Compound & Space group & Case & Theory & Remark & Result \\
\hline
silicon & - & pair made of Bi at a substitutional site and Au at a substitutional site, charge -1, spin 1/2, about C1 symmetry, nucleus: Bi with 3 Si at 2.62 Å and 1 Au at 2.78 Å, part of the defect, 3.81 Å from the atom with the most spin & PBEsol on HSE06 geometries & - & net spin on the atom (in its Voronoi cell) 0.009 electrons \\
monoclinic hafnium oxide & P2$_1$/c & pair made of interstitial Cu and an Al dopant on a Hf site, charge -1, spin 1/2, about C1 symmetry, nucleus: Hf with 7 O at 2.08 to 2.28 Å and 1 Cu at 2.60 Å, 2.6 Å from the atom with the most spin & r²SCAN on HSE06 geometries & this charge is never the stable one & net spin on the atom (in its Voronoi cell) 0.151 electrons \\
4H-SiC & P63mc & vanadium (V, which isn't a vacancy) on Si's site next to a vacancy of C, 4H polytype, charge +2, spin 1/2, on the hexagonal site of C and the quasi-cubic site of Si, about Cs symmetry, nucleus: C with 4 Si at 1.86 to 1.97 Å, 2.85 Å from the atom with the most spin & r²SCAN on HSE06 geometries & - & net spin on the atom (in its Voronoi cell) 0.026 electrons \\
hexagonal lanthanum oxide & P-3m1 & pair made of the O self-interstitial and an Al dopant on a La site, charge +1, spin 1/2, about C1 symmetry, nucleus: La with 7 O at 2.34 to 2.82 Å, 5.02 Å from the atom with the most spin & HSE06 & - & net spin on the atom (in its Voronoi cell) 0.001 electrons; net p spin on the atom (in its PAW sphere) 0.001 electrons \\
HfZrO4 & Pc & Ag on Hf's site, polar orthorhombic phase, Hf and Zr in alternate (001) planes, charge +1, spin 1, about C1 symmetry, nucleus: Hf with 7 O at 2.03 to 2.24 Å, 2.24 Å from the atom with the most spin & DD-PBE0 on HSE06 geometries & a lower, rearranged state exists & net spin on the atom (in its Voronoi cell) -0.007 electrons \\
indium phosphide & - & antisite In on the P sublattice, charge +3, spin 1/2, about Cs symmetry, nucleus: In with 4 P at 2.54 to 2.61 Å, 5.8 Å from the atom with the most spin, mean of 2 alike & r²SCAN on HSE06 geometries & this charge is never the stable one & net spin on the atom (in its Voronoi cell) 0.017 electrons \\
gallium phosphide & - & Pt dopant on a Ga site, charge -2, spin 1/2, about Cs symmetry, nucleus: Ga with 4 P at 2.32 to 2.38 Å, 3.72 Å from the atom with the most spin, mean of 3 alike & HSE06 & - & net spin on the atom (in its Voronoi cell) 0.025 electrons; net s spin on the atom (in its PAW sphere) 0.007 electrons; net p spin on the atom (in its PAW sphere) 0.009 electrons; net d spin on the atom (in its PAW sphere) 0.005 electrons \\